First-principles data

## Sn adatom on Ta(100)
transition-state theory on RPBE with r2SCAN+rVV10's prefactor results
remark: the same calculation in r2SCAN+rVV10 missed its lab check on barriers; the prefactor is assumed, and may be tenfold off
rate constant kex(25 °C) per path for exchange with a surface atom: 2.2e-22 s⁻¹
rate constant kex(100 °C) per path for exchange with a surface atom: 1.7e-15 s⁻¹
rate constant kex(250 °C) per path for exchange with a surface atom: 1.2e-07 s⁻¹
rate constant kex(400 °C) per path for exchange with a surface atom: 0.0026 s⁻¹

## cubic Sc₂O₃, interstitial titanium
DD-RSH-CAM results
remark: a lower state may be missing; less sure for a partly filled d or f shell; a charge may not be stable; the host's gap may be too wide; this method missed its lab check
(+/0) defect level above the top of the valence band: 6.46 eV
(+/0) defect level below the bottom of the conduction band: 0.82 eV
(0/−) defect level above the top of the valence band: 6.60 eV
(0/−) defect level below the bottom of the conduction band: 0.68 eV
(−/2−) defect level above the top of the valence band: 6.81 eV
(−/2−) defect level below the bottom of the conduction band: 0.47 eV

## otherwise clean GaP(001)-2×4 with mixed dimers, reaction AsH2C(CH3)3(g) + Cl* → AsHC(CH3)3* + HCl(g) (exchange with a surface group; the molecule's H atom bonds to the surface group's Cl atom, and the rest of the molecule stays on the surface) at a surface Ga atom, a neighbouring P bears H, 2.36 nm² cell
r2SCAN+rVV10 results
remark: not checked against measurements
reactant Ead (negative for exothermic adsorption): -1.09 eV
E(separated products) − E(separated reactants): 0.28 eV
relative energy of the adsorbed product state before desorption (separated reactants = 0): -0.14 eV
desorption energy E_des of the gaseous product: 0.42 eV

## reaction Ir(C2H4)2(Cp)* → Ir(cyclo[CCHCHCHCH])(C2H4)2* + H* on Ir(211)
RPBE//rev-vdW-DF2 results
remark: the barrier may be far too high, as the path may not begin at the reactant's lowest pose; it probably has a faster way to split
transition-state energy referenced to the vapor-phase reactant: -0.93 eV

## Mo replacing Ni at the (011) twin boundary in NiSi with the MnP structure, 0.66 nm² per solute atom
RPBE results
remark: not checked against measurements
solute-induced change in the work of separation per solute atom in the Rice-Wang model, lowest-energy site on either fracture surface (negative = embrittling): -0.03 eV

## TiC [Fm3̄m], rhodium impurity atoms dissolved, element-rich limits at μi = μi(pure element) or where a vacancy formation energy reaches zero, other compounds neglected
RPBE on r2SCAN geometries results
remark: the same calculation in r2SCAN missed its lab check
equilibrium activation energy Q for diffusion via C vacancies in the Ti-rich limit, measured from its lowest-energy site: 3.80 eV
activation energy for C-vacancy-mediated diffusion at equilibrium under C-rich conditions, referenced to the most stable site: 5.30 eV

## wurtzite GaN [P63mc], Be on Ga's site next to Mn on Ga's site, charge +1, spin 1, about Cs symmetry, nucleus: Ga with 4 N at 1.92 to 2.04 Å, 3.19 Å from the atom with the most spin, mean of 2 alike
DFT-HSE06 results
remark: the isotropic part lacks core polarization
A_iso(⁶⁹Ga): 28.8 MHz
dipolar hyperfine coupling T(⁶⁹Ga) (A∥ = A_iso + 2T): 2.28 MHz

## ZnInGaO₄ [R3m], boron at the gallium position, ordered structure, neutral charge state, defect concentration 1×10²⁰ cm⁻³
HSE06 (partly with r2SCAN force constants) + T-matrix and Boltzmann transport results
remark: the same calculation in r2SCAN missed its lab check; the real, disordered material conducts heat much less well
κL ∥ c at 300 K: 15.9 W/mK

## bare monoclinic-phase ZrO₂ (1̄11) substrate, surface Zr atom (bonded to 6 O, and to C and F of the adsorbate; 1.3 Å below the adsorbate-free surface's top heavy atom) beside intact adsorbed hexafluorobutadiene, areal coverage of 0.75 per square nanometer
r2SCAN on r2SCAN+rVV10 geometries results
remark: at best metastable, as a reacted form is lower
net Bader charge of the zirconium atom in the ground state: 2.60 e
Bader charge on Zr in the core-hole state, including the charge of the hole: 2.60 e

## abstraction SiH₂I₂(g) + Br(g) → SiHI₂(g) + HBr(g)
ωB97M-V//ωB97X-D3(BJ) results
remark: this method missed its lab check on activation energies; the saddle lies below the separated products
activation enthalpy ΔH‡ at 298 K for the doublet pathway from isolated reactants: -0.4 kJ mol⁻¹

## threefold-coordinated Si atom bonded to two Si and one O, close to the Al₂O₃/Si(001) interface, 0.6 Å into the Si from interface 2, the lower (001) face of Si against Al2O3, total charge 0, reaction: Si• + HCl → Si-Cl + H
DFT-r2SCAN results
remark: one path at one site in one model; the released atom ends up bonded, not free; an end point may not be fully relaxed; the path dips below its end; not checked against measurements
relative energy of the final state (zero: separated neutral dangling bond and HCl gas molecule): -0.55 eV

## amorphous In₂O₃, In atom (bonded to 5 O; to 6 O without the defect; 2.78 Å from the defect) at interstitial H (charge -1; as H on metal; nearest metals In at 1.9 Å, In at 2.0 Å, In at 2.8 Å, In at 3.0 Å and In at 3.3 Å)
LAK on r2SCAN geometries results
remark: such values missed their lab check, which had only other elements; a learned potential made the glass; usually not the lowest form at this charge
¹¹⁵In C_Q: 334 MHz